We ran r²SCAN on FeCo<sub>7</sub>Cu<sub>2</sub>Te<sub>2</sub> [P3m1] and found that its formation energy is 0.00 eV per atom.
We ran HSE06 on GdIn3Ga8ClF35 [P1] and found that its theoretical band gap is 5.24 eV.
We ran r²SCAN on the (0001) surface of Ni3Si [P63/mmc] (no spin) and found that its work function is 5.07 eV.
When Y<sub>8</sub>ON<sub>7</sub> [Fm-3m] is calculated with r²SCAN, the net magnetic moment is 0.00 μB per atom.
When the (131) surface of TiTaMo<sub>4</sub> [Cmmm] is calculated with r²SCAN, the work function is 4.62 eV.
We ran r2SCAN+rVV10 on Ba<sub>2</sub>Zn<sub>2</sub>As<sub>2</sub>O [P-4m2] and found that its net magnetic moment is 0.00 μB per atom.
We ran r²SCAN on the (103) surface of W<sub>3</sub>Al [P4/mmm] and found that its work function is 4.45 eV.
We ran r2SCAN0 on MnAl7Nb8O31F [Pm] (remark: the magnetic order is undecided) and found that its largest atomic moment is 4.00 μB.